crystal; space group; theory; calculated band gap [eV]
IrRuNaO6; P21/m; DFT (r2SCAN); 0.00
LiB2F7; C2/m; DFT (r2SCAN); 9.58